According to PET-OMAD-S (machine-learned potential), Ca3MgAsSe2Cl (Immm) has a cell volume per atom of 24.0 Å3/atom.
According to MS1, orthorhombic Ba2SeS2 (Cmc21, no. 36) has a cell volume per atom of 31.1 Å3/atom.